DFT results

monoclinic ZrO2 in P21/c, Ga on Zr's site next to a vacancy of O, charge +2, spin 1/2, on the O site with 3 Zr at a mean 2.09 Å, about C1 symmetry, nucleus: Zr with 7 O at 2.03 to 2.68 Å, 2.68 Å from the atom with the most spin; r2SCAN on HSE06 geometries (remark: the isotropic part lacks core polarization; in a test radical the isotropic part was over 25% off the all-electron value); ⁹¹Zr dipolar hyperfine term T (A∥ = a_iso + 2T) 0.27 MHz
HfZrO4 in Pc, La on Zr's site next to W on Hf's site, polar orthorhombic phase, Hf and Zr in alternate (001) planes, charge -2, spin 3/2, about C1 symmetry, nucleus: Zr with 7 O at 2.05 to 2.25 Å, 3.38 Å from the atom with the most spin; DFT-HSE06 (remark: hardly checked against measurements for such a metal; the isotropic part lacks core polarization); ⁹¹Zr dipolar hyperfine term T (A∥ = a_iso + 2T) 0.27 MHz
zirconium silicate in #141, N_O–P_Si, charge +1, spin 1/2, about Cs symmetry, nucleus: Zr with 7 O at 2.09 to 2.30 Å and 1 N at 2.26 Å, 2.26 Å from the atom with the most spin; PBEsol on HSE06 geometries (remark: the isotropic part lacks core polarization); ⁹¹Zr dipolar hyperfine term T (A∥ = a_iso + 2T) 0.73 MHz
monoclinic hafnium oxide in #14, N_O–Zr_Hf, charge 0, spin 1/2, on the O site with 3 Hf at a mean 2.08 Å, about C1 symmetry, nucleus: Zr with 6 O at 2.04 to 2.25 Å and 1 N at 2.19 Å, part of the defect, 2.19 Å from the atom with the most spin; r2SCAN on HSE06 geometries (remark: this charge is never the stable one; the isotropic part lacks core polarization; in a test radical the isotropic part was over 25% off the all-electron value); ⁹¹Zr dipolar hyperfine term T (A∥ = a_iso + 2T) 0.59 MHz